Simulation summary

Calculations on Mg2Rh (P-62m) with r²SCAN yield a lattice constant a of 7.451 Å and a lattice constant c of 3.141 Å.
Calculations on the neutral hydrogen interstitial (H_i) in AgGeO5Ta (C2/c) (32-atom supercell, referenced to the pure elements) with optPBE-vdW (remark: doubtful: it includes the strain energy of another functional's geometry) yield a defect formation energy of 1.5 eV.